crystal & symmetry & case & functional & Na EFG V_zz [10²¹ V/m²] & field-gradient asymmetry (V_xx − V_yy)/V_zz at the Na nucleus & magnitude of eQV_zz/h for ²³Na [MHz] & quadrupole resonance frequency ν_NQR of ²³Na [MHz] \\
\hline
NaAc3Se4 & Cmmm & element: Na & r2SCAN+rVV10 & -0.05 & 0.00 & 0.12 & 0.06 \\